First-principles data

At the LDA + Kubo-Greenwood on PBEsol geometries level, B atoms dispersed at random in the lattice interstices of Ta in Im-3m (3.0 per 100 lattice sites, atoms at rest, averaged over directions) (remark: not checked against measurements) shows a ρ_0 of 17.0 μΩ cm and a ρ_res/c (c = defect concentration) of 5.7 μΩ cm per % of sites.
At the RPBE//r²SCAN+rVV10 level, the etch step (*N)2SiF2 + HF(g) + iPrOH(g) → (*N)SiF3 + *NH + CH3(CH(CH3)(OH))(g) (HF breaking the Si-N back bond, with iPrOH as the proton's relay; once the site has reacted with 1 HF; the site also has a dative bond to *NH2) on β-Si₃N₄(0001) with surface group densities of 6.0 nm⁻² for NH₂ and 6.0 nm⁻² for NH (1.50 nm² cell) (remark: not checked against measurements) shows a net energy change from isolated reactants to isolated products of 0.37 eV and a reaction energy from separated reactants to adsorbed products of 0.32 eV.
According to one-shot HSE06 on r²SCAN+rVV10 orbitals and geometries, a t-ZrO₂ (110) slab in vacuum (P42/nmc, 3 cation layers) (indexed on a 3.6 × 3.6 × 5.2 Å cell, bare) (remark: not checked against measurements; the film left that phase as it relaxed, and what it became depends on the search) has a surface excess energy per unit area relative to the parent crystal, averaged over both sides of 1.195 J/m2 and an energy with respect to the bulk monoclinic (P21/c) phase of 754.5 meV per cation.
According to HSE06, the point defect C_O in o-HfO₂ in Pca2₁ (charge -1, spin 1/2, on the O site with 4 Hf at a mean 2.18 Å, about C1 symmetry, nucleus: C with 4 Hf at 2.13 to 2.21 Å, part of the defect and with the most spin) (remark: the electron may be partly the host's own) has an isotropic ¹³C hyperfine coupling constant of 30.4 MHz, a b(¹³C) (where A∥ = a + 2b) of 59.1 MHz, an atomic spin population (Voronoi partitioning) of 0.673 electrons, a PAW-sphere s spin population of the atom of 0.016 electrons and a local p-channel spin population (PAW-sphere projection) of 0.342 electrons.
According to PBEsol ΔSCF on r²SCAN+rVV10 geometries, an F atom (bonded to N; one of 3 alike) of intact adsorbed NF3 on bare Mo(110) (coverage 0.89 per nm²) (remark: its lab check passed, but had no case like this; at best metastable, as a reacted form is lower) has a F 1s BE (vs. E_F, one-point calibration to experiment) of 685.99 eV.
At the harmonic transition-state theory on RPBE//rev-vdW-DF2 level, Ti(CH₃CH(CH₂)CH₃)Cl₃* → Ti(CH₃C(CH₂)CH₃)Cl₃* + H* on the Al-terminated Al₃Ti(110) surface (remark: further bonds break past the saddle) shows a log10(k_f/s⁻¹) at 200 °C of 6.3, a log10(k_f/s⁻¹) at 300 °C of 7.4, a log10(k_f/s⁻¹) at 400 °C of 8.3 and a log10 of the site-normalized backward rate constant in s⁻¹ at unit coverages, 300 °C of 12.9.
According to ωB97M-V//PBE0-D3(BJ), the gas-phase reaction MnCp(CO)2(NMe3) → MnCp(CO)2 + NMe3 (remark: this method missed its lab check; unsure, as CCSD(T) disagrees; a ground state's spin is unsure) has a bond dissociation enthalpy (BDE) at 298 K of 110.7 kJ mol⁻¹, a ΔG (298 K, 1 bar) of 48 kJ mol⁻¹, a ΔG (500 K, 1 bar) of 5 kJ mol⁻¹ and a ΔG (700 K, 1 bar) of -37 kJ mol⁻¹.
At the r²SCAN+rVV10 level, Al-substituted polar orthorhombic HfO₂ with Al on 12.5% of cation sites and 3.12% of the O sites vacant to compensate it ((111) film at 0% biaxial strain, one quasi-random Hf28Al4O62 cell, single domain, axis 1 the long one and 3 along the polarization as counted from fluorite) (remark: not checked against measurements; a more distorted form of the stress-free polar phase is lower) shows a clamped-film piezoelectric coefficient d33,f along the film normal of -5.45 pm/V.
At the rev-vdW-DF2//r²SCAN+rVV10 level, SiMe3(NMe2) adsorbed on Si0.5Ge0.5(100)-(2×1), with one Cl on each dimer atom (coverage 0.82 per nm², intact) (remark: not checked against measurements; one random arrangement of the alloy) shows an E_slab+ads − E_slab − E_ads,free of -0.46 eV.
According to r²SCAN+rVV10, initially clean amorphous Al₂O₃ after adsorption of 0.9 HCl/nm² (1.11 nm² cell) (remark: a rebuilt layer, which a real surface needn't reach; from a provisional projection; one patch of a glass that a learned potential made) has a mean H-O ICOHP for added H bonded to 1 O of -9.24 eV and a mean H-O bond order (ICOBI) for added H bonded to 1 O of 0.80.
According to RPBE//rev-vdW-DF2, the decomposition of adsorbed SiHBr to adsorbed SiH and adsorbed Br on silicon-terminated TiSi(210) (indexed with b < c < a) (remark: not checked against measurements) has a ΔE_rxn (species adsorbed separately) of -0.03 eV.
At the r²SCAN with HSE06 band edges level, the point defect Zr_Zn in ZnSe (remark: a further charge may be stable) shows a highest stable charge q of 2 e and a lowest value of q among the stable charge states of 0.00 e.
According to r2SCAN, an O atom (bonded to 1 In and 3 Zn; 3.99 Å from the defect) at interstitial H (charge -1; as H on metal; nearest metals Zn at 1.7 Å, Zn at 1.7 Å, In at 2.6 Å, Zn at 2.8 Å and Zn at 3.0 Å) in amorphous In-Zn mixed oxide with a molar In-to-Zn ratio of 1:3 (remark: such values missed their lab check; a learned potential made the glass; usually not the lowest form at this charge; includes a lasting rearrangement of the glass) has a ¹⁷O quadrupolar coupling constant C_Q of -1.27 MHz and an electric-field-gradient (EFG) asymmetry η of 0.83.
According to r²SCAN+rVV10, In_B–V_N complex in free-standing monolayer h-BN (remark: depends on the cell's size; a lower bound, as the guest's own compounds aren't counted; not checked against measurements) has a ΔH_f(q = 0), B-rich, In referenced to its elemental solid of 6.93 eV and a ΔH_f(q = 0), N-rich, In referenced to its elemental solid of 6.93 eV.
According to ωB97X-D3(BJ), gaseous In(tBu)2 (name: bis(tert-butyl)indium) has a Hirshfeld atomic charge of In of 0.31 e, a Hirshfeld charge on each tert-butyl ligand of -0.16 e, a Hirshfeld spin population on the In atom of 0.63 and a Hirshfeld spin population on each tert-butyl ligand of 0.19.
According to ωB97M-V//r²SCAN+rVV10, the reaction ZnH* + F* → Zn vacancy + ZnHF(g) at a top Zn atom (originally bonded to 4 F and 1 O) on fluorinated wurtzite ZnO(10-10), with 11.9 F per nm² (1.34 nm² cell) (remark: not checked against measurements; a state may be metastable; the surface is metastable, as it has a lower form) has a ΔE_des of the etch product of 1.83 eV.
According to RPBE//r²SCAN+rVV10, the reaction O-SiH2(NEt2)* → O-SiH2(NHEt)* + CH2=CH2 (alkene elimination; following O-H* + SiH2(NEt2)2 → O-SiH2(NEt2)* + HNEt2; the grafted Si is bonded to one O of the surface) on amorphous SiO₂ with 4.1 OH/nm² (1.45 nm² cell) (remark: not checked against measurements; one patch of a glass that a learned potential made) has a ΔE‡ of 1.70 eV and a backward barrier from the adsorbed products of 1.11 eV.
At the HSE06 level, As on Si's site next to Zn on Si's site in diamond cubic Si in Fd-3m (charge +1, spin 1, about C3v symmetry, nucleus: As with 3 Si at 2.39 Å and 1 Zn at 2.44 Å, part of the defect, 2.44 Å from the atom with the most spin) (remark: the ground state is unsure; probably depends on the cell's size; rough, as it's sensitive to the k-mesh; the isotropic part lacks core polarization; in a test radical the isotropic part was over 25% off the all-electron value) shows a ⁷⁵As A-tensor principal value closest to zero of -19.3 MHz, a principal HFCC A(⁷⁵As), intermediate in magnitude of -19.3 MHz and an arsenic-75 hyperfine tensor eigenvalue with the largest absolute value of -24.3 MHz.
At the PBEsol ΔSCF on r²SCAN+rVV10 geometries level, an F atom (bonded to Si, and to In of the surface) of intact adsorbed SiF4 on InGaZnO₄ (amorphous, bare surface) (coverage 0.86 per nm²) (remark: not checked against measurements; one small patch, and a learned potential made the glass) shows a F 1s core-level shift with respect to Si-bound F in gaseous SiF₄ of -3.25 eV.
According to r2SCAN, the point defect Nᵢ in C in Fd-3m (in the lowest form on its migration path) (remark: this method missed its lab check) has a minimum principal component of the elastic dipole tensor for q = 0 (positive = expansive) of 11.6 eV, a second-largest principal component of the elastic dipole tensor for charge state 0 (positive if the defect expands the lattice) of 13.4 eV and a highest principal component of the elastic dipole tensor, P_max (charge state 0, positive for expansion of the host) of 60.0 eV.
According to HISS, Si on N's site in wurtzite GaN in P63mc (net spin 0 μB at charge +3 and 1 μB at charge +2) (remark: it has rearranged away from the named sites; one charge is never the lowest (negative U); the same atoms are lower as another defect; such barriers missed their lab check, and real ones can be far lower) has an activation barrier for capture of an electron at charge +3, Marcus model of 0.86 eV, a classical hole capture barrier at charge +2 from the configuration coordinate diagram of 0.55 eV and a Marcus barrier for hole capture in charge state +2 of 0.48 eV.
According to PBEsol, the band of the Si-H stretch of SiH bonded to two Cl and Si (one mode per cell) at the reacting site after the step SiH2Cl2(g) → SiHCl2* + H* (at the two atoms of one dimer (bare Si and bare Si)) on clean Si0.75Ge0.25(001)-2×1 (2.4 nm² cell) (remark: not checked against measurements; the product may have lower forms; rough, from few k-points) has an I_IR per cell (in-plane, x + y) of 170 km/mol.
According to LDA, Pca2₁ HfO₂ with an uncompensated oxygen-vacancy concentration of 1.56% of the O sublattice ((001) film at +2% biaxial strain, Hf32O63 cell, uniform polarization reversal with the polar and spacer layers swapping roles) (remark: not checked against measurements) has a polarization switching barrier of 37.6 meV per formula unit, a reaction energy of polarization switching, E_final − E_initial, without dopant rearrangement of 9.1 meV per formula unit and a switched charge density along c divided by two (P_s) of 51.7 μC/cm².
According to r²SCAN + SOC + Boltzmann transport with a constant relaxation time, Li₂PtIn in F-43m (r2SCAN structure) (remark: the same calculation in r2SCAN missed its lab check on Hall coefficients for a constant mean free path; the mean Hall coefficient's sign depends on the scattering that is assumed) has an ordinary R_H (295 K, B → 0) of 0.771 ×10⁻¹⁰ m³/C.